Within BLYP, a (11-20)-oriented KRhF6 surface [R-3m] (slab thickness = 11.3 Å) (remark: doubtful: it includes the strain energy of another functional's geometry) is found to have a surface formation energy of 0.09 J/m².
Within MACE-MPA-0 (machine-learned potential), a (100)-oriented MgGa5 surface [C2/m] (slab thickness = 9.1 Å) is found to have a surface formation energy of 0.49 J/m².
a (100)-oriented ordered In0.8Ga0.2As surface [I-4] (slab thickness = 9.5 Å) was studied in r²SCAN, where its surface formation energy equals 0.87 J/m².
a (110)-oriented Sc5PdGa4 surface [P4/mmm] (slab thickness = 4.7 Å) was studied in r²SCAN, where its surface formation energy equals 1.30 J/m².
Within GGA-PBEsol, a (100)-oriented Hf4CN surface [I41md] (slab thickness = 7.5 Å) is found to have a surface formation energy of 2.47 J/m².
Within MACE-MPA-0 (machine-learned potential), a (11-20)-oriented ordered ScTe0.5S0.5 surface [P63/mmc] (slab thickness = 3.8 Å) is found to have a surface formation energy of 0.65 J/m².
Within LDA, the (010) surface of Sr2Zn3O5 [Immm] (6.3 Å film) (remark: doubtful: it includes the strain energy of another functional's geometry) is found to have a surface formation energy of 1.23 J/m².
Within r²SCAN, a (100)-oriented Au2Ag surface [Cmcm] (slab thickness = 8.2 Å) is found to have a surface formation energy of 1.05 J/m².